Simulation summary

PET-OMAD-S (machine-learned potential) gives monoclinic Sn₆Te₂Se₃ (C2) an enthalpy of formation of -0.27 eV per atom.